According to r2SCAN, BaSrOI2 (C2/m) has a theoretical density of 4.78 g/cm^3, a formation energy ΔE_cp relative to the most competing phases of 13 meV per atom and an atomization energy per atom of 4.27 eV atom⁻¹.

At the r2SCAN level, Sc₂SbSe (Pmmn, #59) shows a theoretical density of 5.16 g/cm^3, a formation energy ΔE_cp relative to the most competing phases of 33 meV per atom, an atomization energy per atom of 4.74 eV atom⁻¹ and a density of states at the Fermi level of 0.44 per eV per atom.

At the r²SCAN+rVV10 level, Cs₃AsSe₃ (P2₁3, #198) shows a G-modulus of 5 GPa and a Young's modulus of elasticity of 13 GPa.

According to r2SCAN, Hf₅Ta₂C₆O₂ (R3̄m, #166) has an atomic volume of 12 Å^3/atom.

According to r²SCAN+rVV10, potassium heptafluoroprotactinate(V) (C2/c, #15) has a G-modulus of 16 GPa and a Young's modulus of elasticity of 44 GPa.

At the r²SCAN, with faces that a learned potential relaxed and DFT didn't level, lithium nickel vanadate (P4₁22, #91) shows an E_f (5 nm NP, from slabs relaxed by MLIP, not DFT) of -2.110 eV atom⁻¹.

According to HSE06, K31Ga11Te12 (P3) has a calculated E_g^dir of 1.02 eV and a bandgap calculated with spin–orbit coupling (SOC) of 0.96 eV.

At the HSE06+D3 level, LiCdInS₃ (Cm, #8) shows a magnetic moment of 0.0 μB/atom.

According to an optimally tuned hybrid (PBE-based), Ba₂PbTiO₆ (Cm, #8) has a tuned fraction of short-range exact exchange of 19.9 % and a WF spread Ω for the orbital used to tune the hybrid of 1.50 Å².

At the r2SCAN level, BiAsO₃ (P1̄, #2) shows an E_f of -1.3 eV atom⁻¹.

According to HSEsol, Cs₁₄TlAg₇In₆Cl₄₂ (R3̄, #148) has a magnetic moment of 0.0 μB/atom.

At the OFR2 level, Fe₃Zn (Fm3̄m, #225) shows an atomic volume of 12 Å^3/atom.

According to r2SCAN, NaCu3Zr2O6 (C2/m) has an atomic volume of 14 Å^3/atom.

According to r2SCAN, Ti5SiSb3 (Pnma) (remark: the magnetic order is undecided) has a magnetic moment of 0.0 μB/atom.

At the HSE06 level, inverse trirutile Cr2WO6 (P42/mnm) shows a largest site-resolved magnetic moment of 2.43 μ_B, a spontaneous magnetization of 0.00 T and a FM stabilisation energy against the most favourable competing order of -15 meV per magnetic atom. Experimentally, Cr2WO6 (P42/mnm) has an ordered moment of 2.1 μB (tetragonal, for Cr, neutron diffraction).

At the r²SCAN+rVV10 level, Ni₇RhCu₇Zn₁₃Ge₄ (P4mm, #99) shows a theoretical density of 8.89 g/cm^3, an atomization energy per atom of 3.51 eV atom⁻¹ and a density of states at the Fermi level of 0.347 per eV per atom.

According to HSE06, vanadium dioxide(B) has a calculated E_g^dir of 1.31 eV.

At the r2SCAN level, AcCoAl (C2/m, #12) shows an E_f of -0.2 eV atom⁻¹.

At the r2SCAN level, M'-type dysprosium tantalate shows a theoretical density of 9.24 g/cm^3 and a formation energy ΔE_cp relative to the most competing phases of -71 meV per atom.

At the r2SCAN level, BaLa₉Al₂N₈ (P4mm, #99) (remark: the magnetic order is undecided) shows a magnetic moment of 0.0 μB/atom.

At the r²SCAN+U level, Cu₇V₁₂O₃₃ (P1̄, #2) shows an E_f of -2.0 eV atom⁻¹.

At the r2SCAN level, a Zr₃V₂Si₃C(112̄2) slab (P6₃/mcm, #193) shows a surface energy σ of 2.2 J m⁻².

According to PBEsol, a Li₂MgNi₂(123̄5) slab (R3̄m, #166) (non-spin-polarized) has a workfunction of 3.3 eV.

According to r2SCAN, Ca3InO (Pm-3m) has an E_f of -1.6 eV atom⁻¹.

At the r2SCAN level, CaCuAl (Imma, #74) shows a theoretical density of 3.82 g/cm^3, a formation energy ΔE_cp relative to the most competing phases of 35 meV per atom, an atomization energy per atom of 3.45 eV atom⁻¹ and a density of states at the Fermi level of 0.40 per eV per atom.

According to r²SCAN+rVV10, CsThCuPo₃ (Pnma, #62) has an atomic volume of 37 Å^3/atom.

At the r2SCAN level, BeAlVO4 (P4122) shows a theoretical density of 4.17 g/cm^3, a formation energy ΔE_cp relative to the most competing phases of 83 meV per atom and an atomization energy per atom of 6.25 eV atom⁻¹.

According to r²SCAN (on a learned potential's structures, which DFT didn't relax again where its forces were small, with any size correction from that potential's own relaxations), Lu2Mg3O6 (Cmc21) (ion: Cu, by: interstitial, directions: 1) has a diffusion barrier of interstitial copper along the most favourable path of 1.65 eV.

According to r2SCAN, a BePdSe₂(102) slab (P4₂/mmc, #131) has a surface energy σ of 0.7 J m⁻².

At the r2SCAN level, a Rh₁₁PdIn₂₀Ga₄Te₄(301) slab (Amm2, #38) shows a surface energy σ of 0.9 J m⁻².

According to r²SCAN+rVV10, Ag(S₈)₂(AsF₆) (C2/c, #15) has a G-modulus of 7 GPa and a Young's modulus of elasticity of 17 GPa.

According to r2SCAN, Hf₃NiSb₇ (Pnma, #62) has a calculated band gap of 0.0 eV.